[r2SCAN meta-GGA] Sr2MgCrN4 (Pmmn): ε(0) = 14.6
[r2SCAN+rVV10] C5H6NO7V3 (P21): polar well depth ΔE per atom (upper bound) = 44.0 meV atom⁻¹, total-energy difference E(nonpolar reference) − E(polar) = 44.0 meV atom⁻¹
[r2SCAN meta-GGA] ScAlN2 (Pmc21), for T = 300 K: median mean free path Λ of thermal energy carriers = 82 nm, median speed of heat-carrying phonons = 4.9 km s⁻¹, median heat-carrier lifetime = 17 ps
[r2SCAN and r2SCAN+rVV10] magnesium fluorosulfate (P-3): frequency of the highest polar LO mode = 1371 cm^-1